Computed values

Crystal  Symmetry  Case  Method  Remark  Result
diamond cubic Si  Fd-3m  Pt on Si's site next to interstitial H, charge 0, Cs symmetry, local vibrational mode: the 2nd highest of 3, a bend or wag of H across its bond to Pt  PBEsol at r2SCAN's lattice  -  harmonic wavenumber (64-site cell, one k-point) 569 cm-1
α-quartz O2Si  P3221, no. 154  F at the O position adjacent to Sn at the Si position, charge +1, C1 symmetry, local vibrational mode: the only one, mainly a stretch of Si-F, in a phonon gap  HSE06 at r2SCAN's lattice  its lab check passed, but had no case like this; may lie within the host's longitudinal optical band  harmonic wavenumber 918 cm-1